Calculated properties

We ran r2SCAN on Al5NbNiTi (P2) and found that its mean distance from the Nb site to its 12 nearest neighbours is 2.779 Å.